Calculated properties

We ran DFT-LDA on gallium(III) antimonide in P4_2/mnm, no. 136 and found that its E − EZB is 87.15 meV per atom.
We ran RPA@r2SCAN on aluminium phosphide in P4_2/mnm, no. 136 and found that its E − EZB is 82.49 meV per atom.